1. the gas-phase oxidative addition Ir(hfac)(CO)2 + CH3OH → IrH(CH3O)(hfac)(CO)2, hfac: hexafluoroacetylacetonate: ωB97M-V//ωB97X-D3(BJ) Eckart tunnelling factor κ at 100 °C for the highest TS 4.8, Eckart tunnelling factor κ at 200 °C for the highest TS 2.4, Eckart tunnelling factor κ at 300 °C for the highest TS 1.8, Eckart tunnelling factor κ at 400 °C for the highest TS 1.5
2. the gas-phase ligand exchange WO2Cl2 + SiH2Cl2 → WH(O)2Cl + SiHCl3: ωB97M-V//ωB97X-D3(BJ) Eckart tunnelling factor κ at 100 °C for the highest TS 1, Eckart tunnelling factor κ at 200 °C for the highest TS 1, Eckart tunnelling factor κ at 300 °C for the highest TS 1, Eckart tunnelling factor κ at 400 °C for the highest TS 1
3. gas-phase oxidative addition Ru(chd)(CO)2 + HF → RuH(chd)F(CO)2, chd: 1,3-cyclohexadiene: ωB97M-V//ωB97X-D3(BJ) Eckart tunnelling factor κ at 100 °C for the highest TS 2.4, Eckart tunnelling factor κ at 200 °C for the highest TS 1.7, Eckart tunnelling factor κ at 300 °C for the highest TS 1.4, Eckart tunnelling factor κ at 400 °C for the highest TS 1.3
4. protolytic elimination of H₂ from GeH(NH₂)₃ + NH₃ to form Ge(NH₂)₄ in the gas phase: ωB97M-V//ωB97X-D3(BJ) Eckart tunnelling factor κ at 100 °C for the highest TS 3.7, Eckart tunnelling factor κ at 200 °C for the highest TS 2.1, Eckart tunnelling factor κ at 300 °C for the highest TS 1.6, Eckart tunnelling factor κ at 400 °C for the highest TS 1.4
5. gas-phase silylation Sc(Me-amd)Cp2 + SiH4 → Sc(SiH3)Cp2 + HMe-amd, HMe-amd: N,N'-dimethylacetamidine, Me-amd: N,N'-dimethylacetamidinate: ωB97M-V//ωB97X-D3(BJ) Eckart tunnelling factor κ at 100 °C for the highest TS 1, Eckart tunnelling factor κ at 200 °C for the highest TS 1, Eckart tunnelling factor κ at 300 °C for the highest TS 1, Eckart tunnelling factor κ at 400 °C for the highest TS 1
6. gas-phase protolysis of Si(CH₃)₃(N(CH₃)₂) by CH₃SH to Si(CH₃)₃(SCH₃) + HN(CH₃)₂: ωB97M-V//ωB97X-D3(BJ) Eckart tunnelling factor κ at 100 °C for the highest TS 1, Eckart tunnelling factor κ at 200 °C for the highest TS 1, Eckart tunnelling factor κ at 300 °C for the highest TS 1, Eckart tunnelling factor κ at 400 °C for the highest TS 1
7. gas-phase abstraction Ir(EtCp)(CO)2 + H → Ir(cyclo[C(CHCH3)CHCHCHCH])(CO)2 + H2: ωB97M-V//ωB97X-D3(BJ) Eckart tunnelling factor κ at 100 °C for the highest TS 3.7, Eckart tunnelling factor κ at 200 °C for the highest TS 2.2, Eckart tunnelling factor κ at 300 °C for the highest TS 1.7, Eckart tunnelling factor κ at 400 °C for the highest TS 1.5
8. metathesis reaction In(CH₃)₃ + SnCl₄ → In(CH₃)₂Cl + Sn(CH₃)Cl₃ in the gas phase: ωB97M-V//ωB97X-D3(BJ) Eckart tunnelling factor κ at 100 °C for the highest TS 1, Eckart tunnelling factor κ at 200 °C for the highest TS 1, Eckart tunnelling factor κ at 300 °C for the highest TS 1, Eckart tunnelling factor κ at 400 °C for the highest TS 1
9. gas-phase reaction Hf(CH3)2Cp2 + SiCl(OSiH3)3 → Hf(CH3)2CpCl + Si(OSiH3)3(cyclo[CHCHCHCHCH]), second reactant: a molecular model of a chloride; surface modeled: silica: ωB97M-V//ωB97X-D3(BJ) Eckart tunnelling factor κ at 100 °C for the highest TS 1, Eckart tunnelling factor κ at 200 °C for the highest TS 1, Eckart tunnelling factor κ at 300 °C for the highest TS 1, Eckart tunnelling factor κ at 400 °C for the highest TS 1
10. the gas-phase ligand exchange SnH2(CH3)2 + AlH3 → SnH3(CH3) + AlH2(CH3): ωB97M-V//ωB97X-D3(BJ) Eckart tunnelling factor κ at 100 °C for the highest TS 1, Eckart tunnelling factor κ at 200 °C for the highest TS 1, Eckart tunnelling factor κ at 300 °C for the highest TS 1, Eckart tunnelling factor κ at 400 °C for the highest TS 1
11. gas-phase reaction of Rh(CH₂CHCH₂)(CO)₂ with GeH₄ giving the oxidative-addition product RhH(CH₂CHCH₂)(GeH₃)(CO)₂: ωB97M-V//ωB97X-D3(BJ) Eckart tunnelling factor κ at 100 °C for the highest TS 1, Eckart tunnelling factor κ at 200 °C for the highest TS 1, Eckart tunnelling factor κ at 300 °C for the highest TS 1, Eckart tunnelling factor κ at 400 °C for the highest TS 1
12. metathesis reaction InF₃ + GeH₄ → InHF₂ + GeH₃F in the gas phase: ωB97M-V//ωB97X-D3(BJ) Eckart tunnelling factor κ at 100 °C for the highest TS 1.1, Eckart tunnelling factor κ at 200 °C for the highest TS 1, Eckart tunnelling factor κ at 300 °C for the highest TS 1, Eckart tunnelling factor κ at 400 °C for the highest TS 1
13. the gas-phase abstraction Ir(Me-amd)(CO)2 + O → Ir(CH3NC(CH2)NCH3)(CO)2 + OH, Me-amd: N,N'-dimethylacetamidinate: ωB97M-V//ωB97X-D3(BJ) Eckart tunnelling factor κ at 100 °C for the highest TS 1, Eckart tunnelling factor κ at 200 °C for the highest TS 1, Eckart tunnelling factor κ at 300 °C for the highest TS 1, Eckart tunnelling factor κ at 400 °C for the highest TS 1
14. the gas-phase protolysis MoHCl4 + H2 → MoH2Cl3 + HCl: ωB97M-V//ωB97X-D3(BJ) Eckart tunnelling factor κ at 100 °C for the highest TS 1.5, Eckart tunnelling factor κ at 200 °C for the highest TS 1.3, Eckart tunnelling factor κ at 300 °C for the highest TS 1.2, Eckart tunnelling factor κ at 400 °C for the highest TS 1.1
15. reaction Sb(N(CH₃)₂)3(g) + SiH₄(g) → Sb(N(CH₃)₂)2(SiH₃)(g) + HN(CH₃)₂(g): ωB97M-V//ωB97X-D3(BJ) Eckart tunnelling factor κ at 100 °C for the highest TS 2, Eckart tunnelling factor κ at 200 °C for the highest TS 1.5, Eckart tunnelling factor κ at 300 °C for the highest TS 1.3, Eckart tunnelling factor κ at 400 °C for the highest TS 1.2
16. gas-phase reaction of IrCl(CO)₃ with CH₃CH₂I giving the oxidative-addition product Ir(C₂H₅)ClI(CO)₃: ωB97M-V//ωB97X-D3(BJ) Eckart tunnelling factor κ at 100 °C for the highest TS 1.2, Eckart tunnelling factor κ at 200 °C for the highest TS 1.1, Eckart tunnelling factor κ at 300 °C for the highest TS 1.1, Eckart tunnelling factor κ at 400 °C for the highest TS 1